Simulation summary

At the RPBE//rev-vdW-DF2 level, SiHI₂ adsorption on the Ru/Si-terminated CsCl-type RuSi(110) surface bearing 7.2 Cl per nm² (simulation cell of 0.97 nm² in the surface plane) (remark: the same calculation in rev-vdW-DF2 missed its lab check on clean surfaces; the layer rearranges into a higher form than its reference, and a lower one may exist) shows a formation energy taking HI(g), SiH₄(g) and H₂(g) as reference states of -0.18 eV and a change in adsorbate binding energy from the clean surface (positive = weakened, negative = strengthened) of 1.98 eV.
At the rev-vdW-DF2 level, an ordered monolayer of the phosphonic acid C6H2F5O3P (R-PO(OH)2 → RPO3H* + H*, R = pentafluorophenyl, H* on a surface anion) on bare monoclinic WO3(001) (3.69 molecules per nm², 2 per cell) (remark: this kind of calculation missed its lab check; protons moved, so the layer isn't quite the equation's product) shows a SAM thickness (uncoated surface's top atom to molecules' top atom, H atoms excluded) of 6.3 angstrom.
At the r2SCAN level, the Hf impurity in the bcc-Mo Σ3(110) twist GB (1 solute atom per 0.84 nm²) (remark: not checked against measurements) shows a surface segregation energy from a substitutional site in bulk Mo, solute at its most stable site on either fracture surface (negative if bound) of -0.68 eV.
At the HISS level, interstitial hydrogen near the interfaces of a Hf₀.₅Zr₀.₅O₂/SiO₂ bilayer dielectric on Si(001) (0.7 Å into the amorphous SiO2 from interface 2, the first interface of SiO2 with Hf0.5Zr0.5O2, bonded to 1 O at charge +1, bonded to 1 Hf at charge -1, Fermi level at the VBM of Si, against H2 molecules) (remark: one site in one model; not checked against measurements) shows an E^f (q = +1) of -0.65 eV.
At the PBE0-D3(BJ) level, the gas-phase reaction WBr4 + NH3 → WBr3(NH2) + HBr (remark: not checked against measurements) shows an entropy of reaction at 298 K and 1 bar of 17 J/(mol K).
At the r2SCAN level, a Zn atom (with a share of the trapped electrons; neighbours O at 2.00, 2.00, 2.23 and 2.39 Å; nearest metal Ga at 2.33 Å; 2.39 Å from the defect) at interstitial H (charge -1; as a hydroxyl; nearest metals Zn at 2.4 Å, Ga at 2.5 Å, Zn at 2.6 Å, Ga at 2.6 Å and In at 3.1 Å) in amorphous InGaZnO_x (In/Ga/Zn molar ratio 1/4/1) (remark: not checked against measurements; a learned potential made the glass; metals trap two of the electrons, and in HSE06 such forms are almost never as stable as charge +1; includes a lasting rearrangement of the glass; without the cell's charged background, about 0.2 eV higher per unit of positive charge; with the core hole its sign may differ) shows an initial-state Zn 1s core-level shift (CLS) from the mean Zn binding energy in the defect-free film of 0.53 eV and an initial-state Zn 1s core-level shift (CLS) from the same atom's binding energy in the pristine structure of 0.37 eV.
At the r2SCAN ΔSCF level, an O atom (neighbours In at 2.10 Å (which has 5 O), In at 2.11 Å (5 O), In at 2.14 Å (5 O); 1.68 Å from the defect) at an O vacancy (charge +2; the missing O was bonded to 3 In and 1 Zn; nearest metals In at 2.2 Å, In at 2.3 Å, Zn at 2.7 Å, In at 2.7 Å and In at 3.4 Å) in amorphous In-Zn oxide (In:Zn = 5:1) (remark: not checked against measurements; a learned potential made the glass; without the cell's charged background, about 0.2 eV higher per unit of positive charge) shows an O 1s binding energy relative to the average for oxygen in the defect-free film of 0.20 eV.
According to r2SCAN+rVV10, the reaction O-H* + ZnEt2 → O-ZnEt* + C2H6 (first ligand exchange) on hydroxylated monoclinic HfO2(-111), with 2.3 terminal OH, 2.3 bridging OH and 2.3 H2O per nm² (1.31 nm² cell) (remark: other bonds change too) has a net Bader charge of the reacting H atom at the saddle point of 0.47 e, a net Bader charge of the reacting Zn atom at the saddle point of 1.08 e and a net Bader charge of the reacting C atom at the saddle point of -0.40 e.
At the HSE06 at r2SCAN's lattice level, S at the N position (SN) in wurtzite GaN (+1 charge state, C_3v configuration) shows an interatomic distance d_S–Ga from the defect S, averaged over 4 adjacent Ga atoms of 2.253 angstrom.
According to HISS, the vacancy–H complex (V_In–Hᵢ) in ZnGaInO₄ in P2/m, #10 (ordered cation arrangement, at the In site with 6 O nearest neighbours, mean distance 2.19 Å, net magnetization 2 μB in charge state +2 and 1 μB in charge state +1) (remark: the same atoms are lower as another defect; this method missed its lab check) has a (2+/+) thermodynamic transition level above the valence band edge of 1.22 eV and a (2+/+) thermodynamic transition level below the conduction band edge of 2.82 eV.
According to r2SCAN on HSE06 geometries, the Au–Mn complex (Au_Si–Mnᵢ) in Si-I (charge +1, spin 3/2, about C3v symmetry, nucleus: Au with 4 Si at 2.34 to 2.50 Å and 1 Mn at 2.57 Å, part of the defect, 2.57 Å from the atom with the most spin) (remark: may be spin-contaminated; sensitive to the k-mesh) has a local spin population from Voronoi analysis of -0.209 electrons.
At the PBEsol level, H diffusion along the Σ3 (111)[1-10] symmetric tilt grain boundary in bcc W (remark: the same calculation in r2SCAN missed its lab check) shows a Q ∥ [11̄0] (incl. any defect formation) of 0.81 eV, a Q ∥ [112̄] (incl. any defect formation) of 0.81 eV, an activation energy in the easiest direction minus the bulk value of 0.61 eV and an activation energy in the easiest direction minus the bulk value, plus the segregation energy of -0.60 eV.
At the r2SCAN+rVV10 level, InMe3 adsorbed on bare amorphous Al2O3 (coverage 0.90 per nm², intact) (remark: not checked against measurements; partly dissociated, with a bond stretched by over 18%; one small patch, and a learned potential made the glass; at best metastable, as a reacted form is lower in r2SCAN+rVV10) shows an Ead (negative values indicate attraction to the surface) of -1.83 eV.
At the HSE06 at r2SCAN's lattice level, the P–vacancy complex (PSi–VSi) in 3C-SiC (3C polytype, charge -1, Cs symmetry, local vibrational mode: the 2nd highest of 3, mostly of atoms other than the defect's P, in a phonon gap) (remark: its lab check passed, but had no case like this) shows a harmonic frequency ω of 728 cm^-1.
According to rev-vdW-DF2, AlH(CH₃) on Al₃Ta(110) with Al termination and an Ta precoverage of 17.9 per nm² (simulation cell of 1.4 nm² in the surface plane) (remark: this method missed its lab check on clean surfaces; an adsorbed state may be short-lived) has a formation energy relative to Al(s) and CH₄(g) of -1.77 eV and a change in adsorbate binding energy from the clean surface (positive = weakened, negative = strengthened) of -1.81 eV.
At the HSE06 level, the Nb–F complex (Nb_Zr–Fᵢ) in m-ZrO₂ (charge +1, spin 1/2, about C1 symmetry, nucleus: Nb with 7 O at 1.91 to 2.33 Å, part of the defect, 3.91 Å from the atom with the most spin) (remark: transition-metal guests' couplings missed their lab check; a lower, rearranged state exists) shows an A_iso(⁹³Nb) of 0.85 MHz and a dipolar ⁹³Nb hyperfine coupling T (A∥ = A_iso + 2T) of 0.33 MHz.
According to PBEsol, In_6/TaC(100) (clean surface) (no chemical reaction with the support) (remark: the same calculation in r2SCAN+rVV10 missed its lab check; a larger cell may hold a lower, longer shape) has a total energy difference, heaped or upright configuration minus flat-lying configuration of 0.31 eV.
According to PBE0-D3(BJ)//ωB97X-D3(BJ), the gas-phase dissociative electron attachment e⁻ + WOCl₄(py) → WCl₄(py)⁻ + O (py: pyridine) (remark: not checked against measurements) has a thermochemical reaction threshold ΔE(0 K) of 3.62 eV.
At the r2SCAN level, an O atom (bonded to 2 Ga and 1 Zn; 2.77 Å from the defect) at an O vacancy holding one H (charge -1; as H on metal; the missing O was bonded to 3 Ga; nearest metals Ga at 1.5 Å, Ga at 1.5 Å, Ga at 1.8 Å, Ga at 3.3 Å and Ga at 3.5 Å) in amorphous Ga-Zn oxide (Ga:Zn = 5:1) (remark: not checked against measurements; a learned potential made the glass; metals trap two of the electrons; without the cell's charged background, about 0.2 eV higher per unit of positive charge; with the core hole its sign may differ) shows an initial-state O 1s core-level shift (CLS) from the mean O binding energy in the defect-free film of 0.03 eV and an initial-state O 1s core-level shift (CLS) from the same atom's binding energy in the pristine structure of -0.17 eV.
At the r2SCAN+rVV10 level, an O atom (in C5H10O2; bonded to H and C; donating an H bond to O) of reacted tBuCOOH (turned into C6H13O2 (with CH3 from the slab, on Si)) on a-SiO₂ with 2.1 OSiMe3/nm² and 2.1 OH/nm² (coverage 0.69 × 10¹⁴ cm⁻²) (remark: one small patch, and a learned potential made the glass; the surface is metastable, as it has a lower form; other products may be lower) shows a bonded O–H distance of 0.97 angstrom, a bonded O–C distance of 1.41 angstrom, a H-bond distance between its own H and the accepting O atom of 1.92 angstrom and a height along the surface normal, measured from the adsorbate-free slab's topmost heavy atom of -0.4 angstrom.
According to r2SCAN, RhAl in Pm-3m (in shear on (110) along [001], other stresses relaxed) (remark: past the first instability in r2SCAN) has a change in volume when sheared to 21% strain of 2.9 %, a change in volume when sheared to 24.5% strain of 3.8 %, a change in volume when sheared to 28% strain of 4.7 %, a change in volume when sheared to 31.5% strain of 5.6 % and a change in volume when sheared to 35% strain of 6.6 %.
At the r2SCAN level, InN in P6₃mc, #186 (wurtzite, uniaxial tension along [101̄0], all other stress components relaxed) (remark: not checked against measurements) shows a nominal tensile strain at the stress maximum of 16.9 %.
According to PBE0-D3(BJ) on r2SCAN+rVV10 geometries, the reaction Al-N + CH3OH → Al-OCH3 + H-N of one molecule with one Al-N bond in amorphous phase of AlN (one Al–N bond (1.86 Å, chosen for a low saddle-point energy), Al under attack 4-fold coordinated by N, leaving N 4-fold by Al at 86°, 107° and 162° to the bond) (remark: a learned potential made the glass; the molecule falls apart with no barrier; the attacked bond doesn't fully break) has a theoretical Eg (supercell, Γ, product state) of 4.30 eV.
At the DD-r2SCAN level, the Hf–Sr complex (HfLa–SrLa) in hexagonal La₂O₃ (lowest formation energy configuration for each q) (remark: not checked against measurements) shows a (0/-) thermodynamic transition level above the valence band edge of 5.31 eV, a pressure derivative of the (0/-1) level position above the valence-band maximum of 18 meV/GPa and a pressure derivative of the (0/-1) level depth below the conduction-band minimum of -15 meV/GPa.
At the PBEsol level, an individual Ni atom on the (100) surface of Al (remark: the same calculation in r2SCAN+rVV10 missed its lab check on barriers; the adatom is metastable, as it's lower once it enters or rearranges the surface) shows an Ed (hopping, easiest direction) of 0.389 eV.
According to LAK on r2SCAN geometries, an O atom (bonded to 1 In and 2 Ga; 3.66 Å from the defect) at interstitial H (charge +1; as a hydroxyl; nearest metals Ga at 2.5 Å, Ga at 2.5 Å, Ga at 3.3 Å, Zn at 3.4 Å and Ga at 3.5 Å) in amorphous InGaZnO_x (In/Ga/Zn molar ratio 1/3/2) (remark: such values missed their lab check; a learned potential made the glass) has a nuclear quadrupole coupling constant C_Q of ¹⁷O of 5.08 MHz.
At the PBEsol on rescaled r2SCAN geometries level, a freestanding (101̄1) thin film (t = 1.13 nm) of TaSi₂ in P6₂22, #180 ([112̄3̄] transport at 300 K, 29-atomic-layer slab with two Si-terminated surfaces, each cleaved 0.67 Å above the underlying Si layer) (remark: not checked against measurements) shows a ballistic conductance per unit width at E − EF = -0.2 eV of 3.91 G₀/nm, a ballistic conductance per unit width at E − EF = -0.1 eV of 3.94 G₀/nm, a ballistic conductance per unit width at E − EF = +0.1 eV of 3.07 G₀/nm and a ballistic conductance per unit width at E − EF = +0.2 eV of 2.65 G₀/nm.
According to rev-vdW-DF2, Co(iPr-dad)2 adsorbed on Si-terminated CoSi2(111) precovered with 16.1 Si per nm² (1.49 nm² cell, iPr-dad: 1,4-diisopropyl-1,4-diazabutadiene) (remark: this method missed its lab check on clean surfaces; it binds differently on the clean surface) has a change in adsorbate binding energy from the clean surface (positive = weakened, negative = strengthened) of -0.10 eV.
According to harmonic transition-state theory on r2SCAN+rVV10//rev-vdW-DF2, the reaction Ir(EtCp)(cod)* → Ir(cod)* + (EtCp)* on Ir(211) precovered with 7.7 CO per nm² (1.82 nm² cell, cod: 1,5-cyclooctadiene) (remark: the same calculation in rev-vdW-DF2 missed its lab check on clean surfaces' barriers; DFT didn't follow the whole path; may be too fast, as any rise to the separated fragments isn't counted) has a log10 kf(200 °C) in s⁻¹ of 3.7, a log10 kf(300 °C) in s⁻¹ of 5.3 and a log10 kf(400 °C) in s⁻¹ of 6.5.
According to G0W0@ωB97X-D3(BJ)//ωB97X-D3(BJ), gaseous Te(iPr) (name: isopropyltellurium) (remark: not checked against measurements; a structure keeps a stray imaginary mode) has an EB of occupied level 13 (numbered from the HOMO, degenerate levels grouped) of 18.5 eV, an EB of occupied level 14 (numbered from the HOMO, degenerate levels grouped) of 19.9 eV, an EB of occupied level 15 (numbered from the HOMO, degenerate levels grouped) of 20.2 eV, an EB of occupied level 16 (numbered from the HOMO, degenerate levels grouped) of 22.7 eV and an EB of occupied level 17 (numbered from the HOMO, degenerate levels grouped) of 25.3 eV.
At the HSE06 ΔSCF on r2SCAN geometries level, the Ta–vacancy complex (TaHf–VO) in ZrHfO₄ in Pc, #7 (polar orthorhombic phase, Hf and Zr in alternate (001) planes, charge +3, on the O site with 2 Hf at 2.13 to 2.25 Å and 2 Zr at 2.13 to 2.26 Å, atom: O with 1 Ta at 1.90 Å, 1 Hf at 2.28 Å and 1 Zr at 2.28 Å, 1.9 Å from the defect) (remark: such values missed their lab check) shows a ΔEB(O 1s) relative to the same site in the perfect lattice of 1.09 eV and an O 1s binding energy minus its site-averaged value in the defect-free lattice of 0.85 eV.
At the G₀W₀@r2SCAN + r2SCAN relaxation energies level, Cr at the Al position (CrAl) in YAG (Al₅Y₃O₁₂) (16a site, CN = 6 (O), d_avg = 1.92 Å) (remark: less sure for a partly filled d or f shell; a charge may not be stable; an unsure finite-size correction; the carriers may be the host's own; the host's gap may be too narrow; a doubtful quasiparticle; not converged with the cell's size; not checked against measurements) shows a (3+/2+) thermodynamic transition level above the valence band edge of 0.30 eV.